Computed values

Ga6Al2S9 [P3m1] by DD-RSH-CAM with spin-orbit coupling -> calculated band gap 2.2 eV
Mo2OsB2 [P4/mbm, #127] by GGA-PBE -> density 11.94 g/cm³, energy above competing phases 155 meV/atom, cohesive energy 6.96 eV/atom, states at Fermi level 0.52 per eV per atom
BaU2O7 [I4_1/amd, #141] by HSE -> calculated least direct gap 4.04 eV
BaZnSe2 [Pnma, #62] by r2SCAN+rVV10 -> volume 28 Å³/atom